DFT results

According to HSE06+D3, Pt4S3Br2 (I-4m2) has a formation energy from the elements of -0.47 eV atom⁻¹.